O vacancy with 2 N in place of 2 O beside it near the interface of amorphous HfO$_{2}$ on amorphous In$_{3}$GaZn$_{2}$O$_{8}$, 0.1 Å into the amorphous HfO2 from interface 1
functional: TASK
remark: one site in one model; a metastable level in HSE06; the glass itself may hold the carrier; involves a charge at which two N have bonded as N2 or its anion; the defect moves or rebonds away from this site; an unsure charge correction; the same calculation in HSE06 missed its lab check
transition level above valence band of amorphous In3GaZn2O8 (+5/+4): 0.98 eV